Calculated properties

Q: What does r2SCAN give for V(Ir)[0] (site 2 of 7) in Fe3Ir13 (space group #38) (32-atom cell)?
A: The mean outward shift of the defect site's first shell of neighbours is -0.020 Å and the largest shift of a host atom is 0.049 Å.